{"compound": "cubic gallium(III) arsenide", "system": "defect pair of a H interstitial defect and a Sn atom occupying a Ga lattice site, charge +1, spin 1/2, about C3v symmetry, nucleus: As with 1 H at 1.56 Å, 3 Ga at 2.48 Å and 1 Sn at 2.95 Å, 2.95 Å from the atom with the most spin", "method": "PBEsol on HSE06 geometries", "remark": "this charge is never the stable one", "CQ(⁷⁵As) [MHz]": 60.7, "atomic spin population (Voronoi partitioning) [electrons]": 0.047}